DFT results

| Formula | Case | Method | Remark | Result |
|---|---|---|---|---|
| a shorted capacitor of wurtzite AlN (0001) between Rh(111) electrodes | 8 cation planes thick, fcc Rh strained to fit the film, abrupt single-domain model | RPBE on r²SCAN+rVV10 geometries | the same calculation in r2SCAN+rVV10 missed its lab check; includes any change in the interface's bonding | electron barrier change ΔΦ_n upon polarization switching (away from the electrode minus toward it) 0.06 eV |
| metal–ferroelectric–metal stack (P4mm KNbO3 (001) film, RhAl (001) electrodes with Rh termination, short-circuited) | single-domain KO-terminated slab, 17 cation layers thick, CsCl-type RhAl constrained to the slab's in-plane lattice, abrupt contacts | PBEsol on r²SCAN+rVV10 geometries | the same calculation in r2SCAN+rVV10 missed its lab check; the electrode is strained by up to 5.6%; carriers spilled into the film in r2SCAN+rVV10, so barriers and fields reflect a pinned band edge, not the interface; includes any change in the interface's bonding | electron barrier change ΔΦ_n upon polarization switching (away from the electrode minus toward it) 0.78 eV |
| a shorted capacitor of polar (Pca21) Hf0.5Zr0.5O2 (001) between Ti-ended TiN(111) electrodes | 8 cation planes thick, ordered alloy, rock-salt TiN strained to fit the film, abrupt single-domain model, polarization counted from cubic fluorite, with 1/2 O removed for each outermost cation at its top interface, at the top electrode | RPBE on r²SCAN+rVV10 geometries | the same calculation in r2SCAN+rVV10 missed its lab check; includes any change in the interface's bonding | electron barrier change ΔΦ_n upon polarization switching (away from the electrode minus toward it) 0.36 eV |
| MFM capacitor at V = 0 (film: Pca21 HfO2 (001), both electrodes: VN (111) with V termination) | film thickness 8 cation planes, misfit strain taken up by rock-salt VN, sharp interfaces, no domain walls, P measured from cubic fluorite | PBEsol on r²SCAN+rVV10 geometries | the same calculation in r2SCAN+rVV10 missed its lab check; includes any change in the interface's bonding | electron barrier change ΔΦ_n upon polarization switching (away from the electrode minus toward it) -0.31 eV |
| a shorted capacitor of polar (Pca21) Hf0.5Zr0.5O2 (001) between VO2-ended SrVO3(001) electrodes | 8 cation planes thick, ordered alloy, cubic perovskite SrVO3 strained to fit the film, abrupt single-domain model, polarization counted from cubic fluorite | RPBE on r²SCAN+rVV10 geometries | the same calculation in r2SCAN+rVV10 missed its lab check; the electrode is strained by up to 6.8%; an electrode reconstructed; sensitive to spin; includes any change in the interface's bonding | electron barrier change ΔΦ_n upon polarization switching (away from the electrode minus toward it) -0.07 eV |
| polar Pca2_1 HfO2(001) slab between two CoAl(110) electrodes held at the same potential | MFM stack with abrupt interfaces, single-domain FE of 8 cation layers, CsCl-type CoAl strained to the FE lattice, P counted from nonpolar cubic fluorite | r²SCAN+rVV10 | this method missed its lab check; the electrode is strained by up to 7.3%; includes any change in the interface's bonding | electron barrier change ΔΦ_n upon polarization switching (away from the electrode minus toward it) -0.94 eV; thick-film-scaled change in the interfacial barrier E_C − E_F on ferroelectric switching (P away from minus toward the electrode) -0.77 eV; effective interfacial screening length -0.062 Å |
| a shorted capacitor of polar (Pca21) Hf0.5Zr0.5O2 (001) between Mo(110) electrodes | 8 cation planes thick, ordered alloy, bcc Mo strained to fit the film, abrupt single-domain model, polarization counted from cubic fluorite, with 1/2 H added for each outermost cation at its top interface, at the top electrode | RPBE on r²SCAN+rVV10 geometries | the same calculation in r2SCAN+rVV10 missed its lab check; includes any change in the interface's bonding | electron barrier change ΔΦ_n upon polarization switching (away from the electrode minus toward it) -0.24 eV |
| ferroelectric t-KNbO3(001) (P4mm) between (001)-oriented silver plates with no voltage across them | 17 cation planes thick, ending in KO, fcc Ag strained to fit the film, abrupt single-domain model | TASK on r²SCAN+rVV10 geometries | the same calculation in r2SCAN+rVV10 missed its lab check; sensitive to the k-mesh; carriers spilled into the film in r2SCAN+rVV10, so barriers and fields reflect a pinned band edge, not the interface; includes any change in the interface's bonding | electron barrier change ΔΦ_n upon polarization switching (away from the electrode minus toward it) 1.10 eV |
| FE HfO2(111) (Pca2_1) between (111)-oriented copper plates with no voltage across them | film: 6 cation layers, single domain, electrodes: FCC Cu strained to film, interfaces: abrupt, polarization reference: cubic fluorite | PBEsol with a finer k-mesh on r²SCAN+rVV10 geometries | the same calculation in r2SCAN+rVV10 missed its lab check; the electrode is strained by up to 6.2%; an electrode reconstructed; includes any change in the interface's bonding | electron barrier change ΔΦ_n upon polarization switching (away from the electrode minus toward it) 0.17 eV |
| a shorted capacitor of tetragonal (P4mm) BaTiO3 (001) between Ir-ended IrAl(001) electrodes | 17 cation planes thick, ending in BaO, CsCl-type IrAl strained to fit the film, abrupt single-domain model | LDA on r²SCAN+rVV10 geometries | the same calculation in r2SCAN+rVV10 missed its lab check; the electrode is strained by up to 6.2%; carriers spilled into the film in r2SCAN+rVV10, so barriers and fields reflect a pinned band edge, not the interface; includes any change in the interface's bonding | electron barrier change ΔΦ_n upon polarization switching (away from the electrode minus toward it) -0.76 eV |
| wurtzite AlN(0001) film sandwiched between two Pt(111) electrodes under short-circuit boundary conditions | single-domain film of 6 cation layers, abrupt interfaces, fcc-Pt coherently strained to the film | r²SCAN+rVV10 | this method missed its lab check; the film is so thin that its interfaces distort its middle; an electrode reconstructed; includes any change in the interface's bonding | electron barrier change ΔΦ_n upon polarization switching (away from the electrode minus toward it) -0.02 eV; thick-film-scaled change in the interfacial barrier E_C − E_F on ferroelectric switching (P away from minus toward the electrode) -0.02 eV; effective interfacial screening length -0.001 Å |
| shorted capacitor of polar (Pca21) Hf0.5Zr0.5O2 (001) on W(110) and under Mo(110) | 8 cation planes thick, ordered alloy, bcc W and bcc Mo strained to fit the film, abrupt single-domain model, polarization counted from cubic fluorite, at the top electrode | PBEsol on r²SCAN+rVV10 geometries | the same calculation in r2SCAN+rVV10 missed its lab check; sensitive to the k-mesh; includes any change in the interface's bonding | electron barrier change ΔΦ_n upon polarization switching (away from the electrode minus toward it) 0.25 eV |